Relaxed structures from a DFT study of P at the Σ9 (114)[1-10] symmetric tilt grain boundary in fcc Cu

They can include metastable forms and reference structures, such as a clean host or a free molecule. Learned potentials proposed many of the starting structures, and made any amorphous part.

A periodic cell (Cu215P), relaxed in r2SCAN with the first 32 atoms held:
216
Lattice="10.1135 0 0 5.0567 10.727 0 0 0 22.9923" pbc="T T T"
Cu 5.689 7.987 0.037
Cu 8.217 7.987 0.037
Cu 10.745 7.987 0.037
Cu 13.273 7.987 0.037
Cu 3.16 4.641 0.603
Cu 5.689 4.641 0.603
Cu 8.217 4.641 0.603
Cu 10.745 4.641 0.603
Cu 0.632 0.581 1.017
Cu 3.16 0.581 1.017
Cu 5.689 0.581 1.017
Cu 8.217 0.581 1.017
Cu 4.425 6.601 1.585
Cu 6.953 6.601 1.585
Cu 9.481 6.601 1.585
Cu 12.009 6.601 1.585
Cu 0.632 1.237 21.408
Cu 3.16 1.237 21.408
Cu 5.689 1.237 21.408
Cu 8.217 1.237 21.408
Cu 4.425 5.945 21.976
Cu 6.953 5.945 21.976
Cu 9.481 5.945 21.976
Cu 12.009 5.945 21.976
Cu 6.953 10.004 22.389
Cu 9.481 10.004 22.389
Cu 12.009 10.004 22.389
Cu 14.538 10.004 22.389
Cu 1.896 2.623 22.955
Cu 4.425 2.623 22.955
Cu 6.953 2.623 22.955
Cu 9.481 2.623 22.955
Cu 4.425 9.21 2.013
Cu 6.952 9.211 2.015
Cu 9.479 9.207 2.014
Cu 12.01 9.207 2.013
Cu 3.162 2.745 2.146
Cu 5.691 2.745 2.147
Cu 8.221 2.745 2.147
Cu 10.748 2.744 2.145
Cu 3.162 5.032 3.026
Cu 5.692 5.032 3.028
Cu 8.221 5.031 3.027
Cu 10.748 5.029 3.025
Cu 1.897 0.831 3.16
Cu 4.425 0.832 3.158
Cu 6.956 0.831 3.158
Cu 9.485 0.831 3.159
Cu 5.689 7.466 3.576
Cu 8.216 7.463 3.577
Cu 10.745 7.458 3.579
Cu 13.274 7.464 3.576
Cu 1.899 3.256 4.227
Cu 4.426 3.259 4.226
Cu 6.958 3.258 4.226
Cu 9.485 3.257 4.227
Cu 5.692 9.757 4.312
Cu 8.217 9.757 4.308
Cu 10.749 9.752 4.291
Cu 13.281 9.757 4.307
Cu 4.426 5.731 5.042
Cu 6.96 5.732 5.043
Cu 9.486 5.726 5.045
Cu 12.014 5.726 5.044
Cu 3.162 1.402 5.25
Cu 5.694 1.403 5.24
Cu 8.226 1.401 5.249
Cu 10.75 1.403 5.249
Cu 4.429 8.04 5.749
Cu 9.485 8.035 5.745
Cu 12.017 8.034 5.744
Cu 6.958 8.04 5.75
Cu 10.752 3.947 6.248
Cu 5.695 3.957 6.247
Cu 3.165 3.951 6.252
Cu 8.226 3.952 6.253
Cu 9.493 10.345 6.435
Cu 12.009 10.345 6.434
Cu 6.952 10.351 6.465
Cu 14.551 10.351 6.465
Cu 3.161 6.318 7.194
Cu 5.696 6.327 7.181
Cu 8.231 6.318 7.196
Cu 10.753 6.313 7.191
Cu 1.9 2.094 7.279
Cu 4.437 2.1 7.262
Cu 6.956 2.1 7.262
Cu 9.493 2.094 7.28
Cu 5.698 8.611 7.923
Cu 8.226 8.615 7.916
Cu 10.756 8.608 7.91
Cu 13.284 8.614 7.915
Cu 4.436 4.533 8.34
Cu 6.958 4.534 8.34
Cu 12.011 4.502 8.35
Cu 3.194 0.317 8.444
Cu 8.199 0.317 8.442
Cu 9.498 4.504 8.351
Cu 0.641 0.315 8.506
Cu 5.696 0.317 8.46
Cu 3.193 2.614 9.338
Cu 5.697 2.609 9.348
Cu 8.199 2.616 9.338
Cu 10.753 2.576 9.393
Cu 4.429 6.871 9.483
Cu 6.968 6.871 9.484
Cu 9.495 6.862 9.485
Cu 12.016 6.862 9.483
Cu 6.971 9.468 9.909
Cu 9.494 9.469 9.904
Cu 12.014 9.47 9.905
Cu 14.539 9.467 9.907
Cu 3.162 4.755 10.49
Cu 5.698 4.774 10.484
Cu 8.235 4.755 10.491
Cu 10.755 4.752 10.498
P 0.636 0.691 10.894
Cu 3.191 0.705 10.868
Cu 5.696 0.709 10.884
Cu 8.202 0.704 10.868
Cu 5.698 8.047 11.446
Cu 4.433 2.724 11.535
Cu 6.96 2.724 11.536
Cu 8.229 8.094 11.462
Cu 10.754 8.089 11.459
Cu 13.28 8.094 11.462
Cu 1.902 2.672 11.558
Cu 9.489 2.672 11.557
Cu 4.423 6.068 12.103
Cu 6.973 6.068 12.103
Cu 9.493 6.077 12.1
Cu 12.017 6.076 12.101
Cu 9.488 10.138 12.509
Cu 12.015 10.137 12.509
Cu 6.942 10.186 12.489
Cu 14.56 10.184 12.489
Cu 3.159 4.106 13.076
Cu 5.696 4.118 13.08
Cu 8.232 4.106 13.076
Cu 10.752 4.114 13.081
Cu 3.184 1.519 13.542
Cu 5.697 1.51 13.515
Cu 8.211 1.518 13.539
Cu 10.754 1.538 13.617
Cu 4.436 7.995 13.626
Cu 6.96 7.997 13.625
Cu 9.49 7.977 13.641
Cu 12.018 7.977 13.642
Cu 4.427 5.693 14.516
Cu 6.963 5.694 14.515
Cu 9.487 5.691 14.521
Cu 12.016 5.691 14.522
Cu 8.218 9.898 14.642
Cu 13.287 9.897 14.642
Cu 5.696 9.896 14.656
Cu 10.751 9.892 14.654
Cu 1.909 3.264 15.085
Cu 4.437 3.265 15.08
Cu 6.957 3.264 15.08
Cu 9.484 3.263 15.084
Cu 5.695 7.465 15.709
Cu 8.221 7.469 15.714
Cu 10.751 7.466 15.719
Cu 13.283 7.467 15.714
Cu 1.906 0.964 15.819
Cu 4.433 0.966 15.809
Cu 6.955 0.966 15.809
Cu 9.481 0.963 15.819
Cu 3.166 4.993 16.539
Cu 5.694 4.998 16.538
Cu 8.222 4.994 16.539
Cu 10.75 4.994 16.54
Cu 4.429 9.316 16.744
Cu 6.956 9.316 16.744
Cu 9.482 9.321 16.739
Cu 12.016 9.321 16.739
Cu 5.692 2.685 17.249
Cu 3.166 2.682 17.25
Cu 8.219 2.683 17.251
Cu 10.749 2.684 17.253
Cu 4.428 6.773 17.74
Cu 6.956 6.773 17.74
Cu 9.484 6.774 17.741
Cu 12.014 6.773 17.741
Cu 0.633 0.37 17.953
Cu 3.162 0.369 17.952
Cu 5.69 0.372 17.953
Cu 8.217 0.369 17.953
Cu 4.426 4.4 18.686
Cu 6.954 4.4 18.686
Cu 9.482 4.401 18.688
Cu 12.011 4.4 18.686
Cu 5.689 8.623 18.768
Cu 8.218 8.625 18.769
Cu 10.746 8.627 18.764
Cu 13.274 8.625 18.769
Cu 1.896 2.105 19.419
Cu 4.425 2.105 19.418
Cu 6.953 2.106 19.418
Cu 9.481 2.106 19.419
Cu 3.161 6.199 19.833
Cu 5.69 6.2 19.832
Cu 8.217 6.2 19.832
Cu 10.746 6.2 19.831
Cu 6.951 10.397 19.966
Cu 9.48 10.398 19.967
Cu 12.009 10.398 19.967
Cu 14.538 10.397 19.967
Cu 4.425 8.11 20.847
Cu 6.952 8.11 20.848
Cu 9.483 8.11 20.846
Cu 12.009 8.11 20.846
Cu 3.16 3.85 20.98
Cu 5.688 3.848 20.979
Cu 10.745 3.849 20.979
Cu 8.216 3.851 20.98

A periodic cell (Cu215P), relaxed in r2SCAN with the first 32 atoms held:
216
Lattice="10.1135 0 0 5.0567 10.727 0 0 0 22.9923" pbc="T T T"
Cu 5.689 7.987 0.037
Cu 8.217 7.987 0.037
Cu 10.745 7.987 0.037
Cu 13.273 7.987 0.037
Cu 3.16 4.641 0.603
Cu 5.689 4.641 0.603
Cu 8.217 4.641 0.603
Cu 10.745 4.641 0.603
Cu 0.632 0.581 1.017
Cu 3.16 0.581 1.017
Cu 5.689 0.581 1.017
Cu 8.217 0.581 1.017
Cu 4.425 6.601 1.585
Cu 6.953 6.601 1.585
Cu 9.481 6.601 1.585
Cu 12.009 6.601 1.585
Cu 0.632 1.237 21.408
Cu 3.16 1.237 21.408
Cu 5.689 1.237 21.408
Cu 8.217 1.237 21.408
Cu 4.425 5.945 21.976
Cu 6.953 5.945 21.976
Cu 9.481 5.945 21.976
Cu 12.009 5.945 21.976
Cu 6.953 10.004 22.389
Cu 9.481 10.004 22.389
Cu 12.009 10.004 22.389
Cu 14.538 10.004 22.389
Cu 1.896 2.623 22.955
Cu 4.425 2.623 22.955
Cu 6.953 2.623 22.955
Cu 9.481 2.623 22.955
Cu 4.425 9.207 2.011
Cu 6.952 9.207 2.015
Cu 9.481 9.209 2.01
Cu 12.01 9.209 2.012
Cu 3.163 2.744 2.145
Cu 5.691 2.745 2.145
Cu 8.219 2.745 2.146
Cu 10.748 2.744 2.145
Cu 3.162 5.03 3.026
Cu 5.69 5.031 3.026
Cu 8.217 5.032 3.026
Cu 10.745 5.03 3.026
Cu 1.898 0.831 3.159
Cu 4.426 0.832 3.159
Cu 6.955 0.833 3.16
Cu 9.485 0.831 3.159
Cu 5.687 7.462 3.58
Cu 8.22 7.463 3.579
Cu 10.747 7.459 3.578
Cu 13.273 7.458 3.578
Cu 1.899 3.255 4.225
Cu 4.427 3.258 4.224
Cu 6.955 3.258 4.227
Cu 9.484 3.258 4.224
Cu 5.692 9.755 4.305
Cu 8.22 9.755 4.303
Cu 10.747 9.753 4.296
Cu 13.28 9.753 4.296
Cu 4.428 5.727 5.045
Cu 6.957 5.726 5.044
Cu 9.485 5.727 5.044
Cu 12.013 5.721 5.045
Cu 3.166 1.403 5.249
Cu 5.691 1.405 5.246
Cu 8.224 1.405 5.246
Cu 10.749 1.403 5.25
Cu 6.958 8.036 5.743
Cu 12.016 8.034 5.748
Cu 4.423 8.036 5.754
Cu 9.493 8.036 5.754
Cu 3.169 3.945 6.252
Cu 5.695 3.949 6.251
Cu 8.223 3.949 6.251
Cu 10.749 3.945 6.25
Cu 6.959 10.35 6.442
Cu 9.489 10.345 6.446
Cu 14.542 10.345 6.447
Cu 12.015 10.352 6.42
Cu 3.168 6.316 7.195
Cu 5.698 6.317 7.191
Cu 8.224 6.316 7.191
Cu 10.752 6.316 7.194
Cu 1.904 2.095 7.273
Cu 4.436 2.089 7.277
Cu 6.96 2.096 7.272
Cu 9.484 2.088 7.277
Cu 5.699 8.609 7.906
Cu 8.225 8.607 7.907
Cu 10.764 8.603 7.933
Cu 13.276 8.604 7.933
Cu 4.436 4.512 8.345
Cu 6.961 4.52 8.348
Cu 9.488 4.511 8.344
Cu 12.017 4.509 8.341
Cu 0.641 0.317 8.458
Cu 3.164 0.317 8.459
Cu 5.698 0.312 8.46
Cu 8.22 0.311 8.46
Cu 3.168 2.596 9.356
Cu 5.698 2.598 9.36
Cu 8.222 2.598 9.36
Cu 10.751 2.595 9.356
Cu 4.454 6.844 9.49
Cu 9.471 6.843 9.491
Cu 12.021 6.814 9.491
Cu 6.961 6.867 9.492
Cu 6.96 9.475 9.898
Cu 9.465 9.476 9.893
P 12.017 9.475 9.872
Cu 14.569 9.476 9.891
Cu 3.171 4.755 10.491
Cu 5.7 4.752 10.498
Cu 8.224 4.752 10.499
Cu 10.753 4.754 10.492
Cu 0.638 0.696 10.887
Cu 3.164 0.697 10.887
Cu 5.701 0.672 10.888
Cu 8.215 0.671 10.888
Cu 10.772 8.16 11.441
Cu 13.265 8.16 11.442
Cu 1.902 2.709 11.543
Cu 4.435 2.697 11.541
Cu 9.483 2.695 11.543
Cu 5.696 8.125 11.471
Cu 8.227 8.124 11.471
Cu 6.959 2.693 11.553
Cu 4.42 6.114 12.074
Cu 6.962 6.099 12.088
Cu 9.504 6.114 12.075
Cu 12.019 6.104 12.083
Cu 6.958 10.158 12.534
Cu 9.476 10.167 12.547
Cu 12.015 10.2 12.605
Cu 14.554 10.169 12.55
Cu 3.167 4.127 13.062
Cu 5.69 4.136 13.06
Cu 8.225 4.136 13.061
Cu 10.748 4.127 13.062
Cu 3.163 1.518 13.526
Cu 5.69 1.524 13.527
Cu 8.229 1.524 13.528
Cu 10.757 1.519 13.527
Cu 4.421 7.989 13.632
Cu 6.96 7.984 13.644
Cu 9.501 7.987 13.632
Cu 12.018 7.987 13.645
Cu 4.429 5.698 14.505
Cu 6.958 5.695 14.511
Cu 9.487 5.697 14.505
Cu 12.015 5.692 14.507
Cu 5.699 9.887 14.677
Cu 8.219 9.887 14.677
Cu 10.743 9.887 14.685
Cu 13.286 9.886 14.686
Cu 1.901 3.265 15.067
Cu 4.43 3.265 15.064
Cu 6.958 3.266 15.062
Cu 9.486 3.264 15.064
Cu 5.691 7.467 15.714
Cu 8.227 7.467 15.713
Cu 10.752 7.462 15.721
Cu 13.279 7.463 15.72
Cu 1.9 0.97 15.811
Cu 4.426 0.971 15.81
Cu 6.956 0.971 15.809
Cu 9.487 0.971 15.81
Cu 3.166 4.996 16.529
Cu 5.692 4.998 16.53
Cu 8.222 4.997 16.53
Cu 10.748 4.996 16.529
Cu 4.428 9.315 16.759
Cu 6.956 9.314 16.76
Cu 9.483 9.315 16.758
Cu 12.012 9.315 16.759
Cu 3.162 2.687 17.243
Cu 5.69 2.688 17.241
Cu 8.218 2.687 17.241
Cu 10.747 2.687 17.242
Cu 4.428 6.771 17.744
Cu 6.956 6.774 17.738
Cu 9.483 6.771 17.745
Cu 12.013 6.769 17.743
Cu 0.632 0.374 17.952
Cu 3.161 0.374 17.952
Cu 5.689 0.375 17.951
Cu 8.217 0.374 17.951
Cu 4.426 4.401 18.681
Cu 6.954 4.401 18.679
Cu 9.482 4.4 18.682
Cu 12.011 4.4 18.68
Cu 5.688 8.622 18.777
Cu 8.217 8.622 18.777
Cu 10.745 8.62 18.775
Cu 13.273 8.621 18.775
Cu 1.894 2.106 19.415
Cu 4.423 2.107 19.416
Cu 6.951 2.108 19.415
Cu 9.479 2.107 19.415
Cu 3.16 6.197 19.834
Cu 5.69 6.197 19.832
Cu 8.217 6.198 19.833
Cu 10.746 6.197 19.834
Cu 6.952 10.399 19.966
Cu 9.481 10.398 19.966
Cu 12.009 10.399 19.965
Cu 14.537 10.398 19.966
Cu 6.951 8.109 20.849
Cu 12.008 8.11 20.849
Cu 4.423 8.109 20.85
Cu 9.48 8.109 20.85
Cu 3.16 3.848 20.977
Cu 5.689 3.849 20.977
Cu 8.217 3.849 20.978
Cu 10.746 3.848 20.978

A periodic cell (Cu215P), relaxed in r2SCAN with the first 32 atoms held:
216
Lattice="10.1135 0 0 5.0567 10.727 0 0 0 22.9923" pbc="T T T"
Cu 5.689 7.987 0.037
Cu 8.217 7.987 0.037
Cu 10.745 7.987 0.037
Cu 13.273 7.987 0.037
Cu 3.16 4.641 0.603
Cu 5.689 4.641 0.603
Cu 8.217 4.641 0.603
Cu 10.745 4.641 0.603
Cu 0.632 0.581 1.017
Cu 3.16 0.581 1.017
Cu 5.689 0.581 1.017
Cu 8.217 0.581 1.017
Cu 4.425 6.601 1.585
Cu 6.953 6.601 1.585
Cu 9.481 6.601 1.585
Cu 12.009 6.601 1.585
Cu 0.632 1.237 21.408
Cu 3.16 1.237 21.408
Cu 5.689 1.237 21.408
Cu 8.217 1.237 21.408
Cu 4.425 5.945 21.976
Cu 6.953 5.945 21.976
Cu 9.481 5.945 21.976
Cu 12.009 5.945 21.976
Cu 6.953 10.004 22.389
Cu 9.481 10.004 22.389
Cu 12.009 10.004 22.389
Cu 14.538 10.004 22.389
Cu 1.896 2.623 22.955
Cu 4.425 2.623 22.955
Cu 6.953 2.623 22.955
Cu 9.481 2.623 22.955
Cu 4.426 9.209 2.016
Cu 6.953 9.208 2.017
Cu 9.481 9.211 2.017
Cu 12.012 9.211 2.017
Cu 3.164 2.745 2.147
Cu 5.692 2.746 2.145
Cu 8.22 2.746 2.147
Cu 10.748 2.745 2.148
Cu 3.164 5.034 3.026
Cu 5.692 5.033 3.027
Cu 8.219 5.035 3.026
Cu 10.748 5.035 3.027
Cu 1.901 0.828 3.152
Cu 4.427 0.832 3.16
Cu 6.954 0.833 3.159
Cu 9.48 0.829 3.152
Cu 5.689 7.465 3.578
Cu 8.217 7.468 3.579
Cu 10.747 7.467 3.577
Cu 13.275 7.467 3.577
Cu 1.902 3.264 4.224
Cu 4.428 3.259 4.224
Cu 6.956 3.261 4.225
Cu 9.481 3.265 4.224
Cu 5.692 9.759 4.316
Cu 8.215 9.761 4.32
Cu 10.748 9.76 4.306
Cu 13.281 9.762 4.319
Cu 4.428 5.73 5.044
Cu 6.961 5.731 5.045
Cu 9.488 5.733 5.045
Cu 12.015 5.731 5.045
Cu 3.163 1.404 5.246
Cu 5.694 1.409 5.245
Cu 8.223 1.404 5.246
Cu 10.749 1.412 5.213
Cu 9.488 8.045 5.748
Cu 12.013 8.043 5.748
Cu 4.426 8.044 5.75
Cu 6.961 8.045 5.75
Cu 10.752 3.948 6.25
Cu 5.695 3.957 6.248
Cu 3.163 3.945 6.252
Cu 8.227 3.947 6.252
Cu 6.957 10.357 6.477
Cu 9.489 10.357 6.453
Cu 12.011 10.355 6.453
Cu 14.546 10.357 6.476
Cu 3.166 6.319 7.186
Cu 5.696 6.339 7.188
Cu 8.228 6.32 7.187
Cu 10.753 6.328 7.193
Cu 1.904 2.088 7.272
Cu 4.433 2.099 7.272
Cu 6.957 2.1 7.272
Cu 9.482 2.091 7.271
Cu 5.698 8.621 7.921
Cu 8.25 8.602 7.924
Cu 10.752 8.621 7.923
Cu 13.255 8.601 7.924
Cu 4.435 4.531 8.334
Cu 6.956 4.533 8.335
Cu 9.49 4.518 8.34
Cu 12.015 4.517 8.34
P 0.636 0.316 8.447
Cu 3.182 0.33 8.481
Cu 5.695 0.328 8.476
Cu 8.208 0.331 8.481
Cu 10.749 2.582 9.335
Cu 3.19 2.63 9.363
Cu 5.695 2.617 9.354
Cu 8.198 2.631 9.363
Cu 4.431 6.884 9.48
Cu 6.96 6.886 9.479
Cu 9.493 6.87 9.487
Cu 12.011 6.869 9.49
Cu 6.965 9.496 9.901
Cu 9.492 9.489 9.92
Cu 12.014 9.488 9.92
Cu 14.54 9.495 9.901
Cu 10.752 4.746 10.483
Cu 3.169 4.79 10.479
Cu 5.696 4.785 10.479
Cu 8.222 4.792 10.477
Cu 0.637 0.703 10.862
Cu 3.19 0.725 10.918
Cu 5.695 0.725 10.904
Cu 8.2 0.726 10.917
Cu 1.903 2.729 11.533
Cu 4.434 2.747 11.542
Cu 6.955 2.748 11.541
Cu 9.486 2.729 11.532
Cu 5.696 8.105 11.454
Cu 8.218 8.107 11.456
Cu 10.752 8.1 11.463
Cu 13.287 8.105 11.456
Cu 4.432 6.085 12.102
Cu 6.96 6.085 12.101
Cu 9.491 6.082 12.093
Cu 12.013 6.082 12.094
Cu 6.957 10.149 12.513
Cu 9.492 10.135 12.522
Cu 12.008 10.134 12.522
Cu 14.545 10.147 12.512
Cu 3.163 4.126 13.082
Cu 5.694 4.129 13.088
Cu 8.226 4.125 13.081
Cu 10.751 4.124 13.079
Cu 3.168 1.513 13.517
Cu 5.695 1.511 13.514
Cu 8.221 1.512 13.516
Cu 10.75 1.51 13.499
Cu 4.434 7.979 13.641
Cu 6.96 7.98 13.641
Cu 9.486 7.972 13.642
Cu 12.021 7.972 13.641
Cu 4.429 5.692 14.525
Cu 6.961 5.692 14.525
Cu 9.489 5.69 14.523
Cu 12.016 5.689 14.523
Cu 5.694 9.889 14.657
Cu 8.223 9.889 14.657
Cu 10.751 9.885 14.664
Cu 13.279 9.889 14.657
Cu 1.9 3.256 15.07
Cu 4.43 3.258 15.074
Cu 6.959 3.258 15.075
Cu 9.488 3.256 15.071
Cu 5.695 7.465 15.721
Cu 8.223 7.464 15.722
Cu 10.751 7.464 15.719
Cu 13.281 7.464 15.722
Cu 1.899 0.963 15.801
Cu 4.429 0.963 15.806
Cu 6.956 0.963 15.806
Cu 9.486 0.963 15.801
Cu 3.163 4.989 16.539
Cu 5.693 4.991 16.54
Cu 8.223 4.99 16.539
Cu 10.75 4.99 16.54
Cu 4.427 9.318 16.746
Cu 6.955 9.318 16.746
Cu 9.483 9.316 16.748
Cu 12.013 9.316 16.748
Cu 3.161 2.679 17.243
Cu 5.691 2.68 17.244
Cu 8.22 2.68 17.244
Cu 10.748 2.68 17.244
Cu 4.428 6.768 17.745
Cu 6.956 6.768 17.744
Cu 9.486 6.769 17.744
Cu 12.012 6.769 17.744
Cu 0.633 0.37 17.948
Cu 3.161 0.369 17.948
Cu 8.219 0.369 17.948
Cu 5.69 0.37 17.952
Cu 4.425 4.396 18.685
Cu 6.955 4.396 18.685
Cu 9.483 4.396 18.686
Cu 12.011 4.397 18.686
Cu 5.689 8.622 18.768
Cu 8.217 8.622 18.77
Cu 10.746 8.623 18.77
Cu 13.275 8.622 18.77
Cu 1.895 2.104 19.416
Cu 4.423 2.103 19.415
Cu 6.953 2.103 19.415
Cu 9.48 2.103 19.416
Cu 3.161 6.197 19.834
Cu 5.69 6.195 19.834
Cu 8.218 6.197 19.833
Cu 10.746 6.197 19.833
Cu 6.952 10.398 19.965
Cu 9.48 10.397 19.966
Cu 12.01 10.397 19.966
Cu 14.538 10.397 19.965
Cu 4.424 8.109 20.848
Cu 6.951 8.109 20.847
Cu 9.481 8.109 20.847
Cu 12.009 8.109 20.848
Cu 3.159 3.848 20.977
Cu 5.686 3.846 20.978
Cu 8.214 3.849 20.979
Cu 10.744 3.847 20.978

A periodic cell (Cu215P), relaxed in r2SCAN with the first 32 atoms held:
216
Lattice="10.1135 0 0 5.0567 10.727 0 0 0 22.9923" pbc="T T T"
Cu 5.689 7.987 0.037
Cu 8.217 7.987 0.037
Cu 10.745 7.987 0.037
Cu 13.273 7.987 0.037
Cu 3.16 4.641 0.603
Cu 5.689 4.641 0.603
Cu 8.217 4.641 0.603
Cu 10.745 4.641 0.603
Cu 0.632 0.581 1.017
Cu 3.16 0.581 1.017
Cu 5.689 0.581 1.017
Cu 8.217 0.581 1.017
Cu 4.425 6.601 1.585
Cu 6.953 6.601 1.585
Cu 9.481 6.601 1.585
Cu 12.009 6.601 1.585
Cu 0.632 1.237 21.408
Cu 3.16 1.237 21.408
Cu 5.689 1.237 21.408
Cu 8.217 1.237 21.408
Cu 4.425 5.945 21.976
Cu 6.953 5.945 21.976
Cu 9.481 5.945 21.976
Cu 12.009 5.945 21.976
Cu 6.953 10.004 22.389
Cu 9.481 10.004 22.389
Cu 12.009 10.004 22.389
Cu 14.538 10.004 22.389
Cu 1.896 2.623 22.955
Cu 4.425 2.623 22.955
Cu 6.953 2.623 22.955
Cu 9.481 2.623 22.955
Cu 4.426 9.213 2.014
Cu 6.953 9.212 2.014
Cu 9.482 9.21 2.014
Cu 12.012 9.211 2.014
Cu 3.163 2.745 2.143
Cu 5.69 2.746 2.145
Cu 8.219 2.745 2.143
Cu 10.748 2.745 2.143
Cu 3.163 5.034 3.027
Cu 5.69 5.034 3.027
Cu 8.217 5.034 3.027
Cu 10.747 5.032 3.027
Cu 1.897 0.833 3.162
Cu 4.425 0.836 3.162
Cu 6.957 0.837 3.162
Cu 9.486 0.833 3.162
Cu 5.69 7.469 3.577
Cu 8.216 7.47 3.575
Cu 10.747 7.467 3.578
Cu 13.278 7.47 3.575
Cu 1.901 3.256 4.216
Cu 4.427 3.26 4.223
Cu 6.955 3.26 4.222
Cu 9.48 3.256 4.216
Cu 5.693 9.758 4.313
Cu 8.219 9.761 4.309
Cu 10.75 9.76 4.3
Cu 13.28 9.761 4.308
Cu 4.43 5.737 5.044
Cu 6.956 5.737 5.044
Cu 9.481 5.741 5.037
Cu 12.02 5.74 5.037
Cu 5.693 1.41 5.248
Cu 3.16 1.409 5.257
Cu 8.225 1.409 5.256
Cu 10.75 1.41 5.255
Cu 9.487 8.045 5.748
Cu 12.017 8.044 5.748
Cu 4.429 8.043 5.753
Cu 6.962 8.043 5.754
Cu 3.165 3.955 6.242
Cu 5.695 3.96 6.243
Cu 8.223 3.956 6.242
Cu 10.75 3.969 6.207
Cu 9.492 10.355 6.446
Cu 12.012 10.354 6.446
Cu 6.96 10.357 6.46
Cu 14.544 10.357 6.46
Cu 3.16 6.316 7.197
Cu 5.695 6.341 7.196
Cu 8.23 6.317 7.197
Cu 10.753 6.321 7.189
Cu 1.906 2.111 7.282
Cu 4.433 2.103 7.274
Cu 6.957 2.101 7.273
Cu 9.487 2.11 7.28
Cu 5.699 8.644 7.926
Cu 8.228 8.611 7.922
Cu 10.755 8.618 7.914
Cu 13.284 8.611 7.92
Cu 4.434 4.521 8.333
Cu 6.954 4.523 8.333
Cu 9.487 4.51 8.341
Cu 12.017 4.507 8.341
Cu 3.193 0.307 8.466
Cu 5.696 0.323 8.472
Cu 8.201 0.307 8.466
Cu 0.642 0.358 8.478
P 10.748 2.626 9.344
Cu 3.172 2.604 9.359
Cu 5.694 2.61 9.356
Cu 8.216 2.606 9.358
Cu 4.434 6.878 9.482
Cu 6.96 6.881 9.481
Cu 9.492 6.863 9.483
Cu 12.015 6.862 9.484
Cu 6.962 9.494 9.916
Cu 9.495 9.469 9.913
Cu 12.015 9.469 9.913
Cu 14.546 9.493 9.915
Cu 10.752 4.736 10.476
Cu 3.192 4.788 10.483
Cu 5.697 4.781 10.48
Cu 8.2 4.79 10.482
Cu 3.195 0.699 10.902
Cu 5.696 0.709 10.899
Cu 8.195 0.701 10.903
Cu 0.637 0.754 10.881
Cu 1.918 2.732 11.536
Cu 4.436 2.73 11.538
Cu 6.955 2.731 11.537
Cu 9.473 2.736 11.53
Cu 5.697 8.099 11.458
Cu 8.224 8.093 11.46
Cu 10.753 8.089 11.463
Cu 13.283 8.092 11.461
Cu 4.438 6.086 12.108
Cu 6.956 6.086 12.108
Cu 9.496 6.066 12.087
Cu 12.011 6.066 12.087
Cu 9.492 10.125 12.522
Cu 12.008 10.123 12.521
Cu 14.55 10.15 12.504
Cu 6.951 10.153 12.504
Cu 3.167 4.121 13.078
Cu 5.695 4.121 13.083
Cu 8.224 4.12 13.076
Cu 10.752 4.113 13.087
Cu 3.164 1.51 13.505
Cu 5.696 1.505 13.512
Cu 8.227 1.508 13.502
Cu 10.752 1.513 13.512
Cu 4.434 7.982 13.641
Cu 6.962 7.983 13.64
Cu 9.489 7.963 13.64
Cu 12.02 7.962 13.64
Cu 4.43 5.688 14.524
Cu 6.962 5.688 14.524
Cu 9.488 5.684 14.523
Cu 12.017 5.684 14.524
Cu 5.695 9.89 14.653
Cu 8.223 9.887 14.653
Cu 10.751 9.878 14.663
Cu 13.281 9.886 14.653
Cu 1.904 3.254 15.076
Cu 4.431 3.254 15.071
Cu 6.961 3.254 15.071
Cu 9.486 3.253 15.075
Cu 5.695 7.461 15.719
Cu 8.223 7.463 15.721
Cu 10.752 7.46 15.72
Cu 13.281 7.461 15.722
Cu 1.9 0.961 15.803
Cu 4.428 0.96 15.799
Cu 6.959 0.96 15.799
Cu 9.486 0.96 15.803
Cu 3.166 4.988 16.54
Cu 5.695 4.989 16.539
Cu 8.222 4.988 16.541
Cu 10.75 4.988 16.538
Cu 4.429 9.316 16.743
Cu 6.956 9.316 16.743
Cu 9.484 9.314 16.746
Cu 12.014 9.314 16.746
Cu 3.165 2.677 17.245
Cu 5.692 2.678 17.242
Cu 8.22 2.677 17.246
Cu 10.749 2.678 17.244
Cu 4.427 6.767 17.744
Cu 6.956 6.767 17.744
Cu 9.484 6.768 17.744
Cu 12.012 6.767 17.743
Cu 0.634 0.369 17.95
Cu 3.161 0.366 17.947
Cu 5.69 0.367 17.946
Cu 8.219 0.366 17.948
Cu 4.428 4.394 18.685
Cu 6.955 4.394 18.686
Cu 9.484 4.395 18.686
Cu 12.012 4.395 18.685
Cu 5.69 8.622 18.765
Cu 8.218 8.621 18.769
Cu 10.747 8.621 18.769
Cu 13.276 8.62 18.769
Cu 1.897 2.102 19.415
Cu 4.426 2.101 19.414
Cu 6.953 2.1 19.415
Cu 9.482 2.102 19.415
Cu 3.161 6.195 19.833
Cu 5.689 6.195 19.834
Cu 8.218 6.195 19.833
Cu 10.746 6.197 19.834
Cu 6.953 10.396 19.965
Cu 9.482 10.396 19.965
Cu 12.01 10.396 19.965
Cu 14.539 10.396 19.965
Cu 4.426 8.108 20.847
Cu 6.952 8.109 20.846
Cu 9.481 8.109 20.847
Cu 12.01 8.108 20.847
Cu 3.162 3.847 20.978
Cu 5.69 3.846 20.978
Cu 8.219 3.848 20.98
Cu 10.747 3.847 20.978
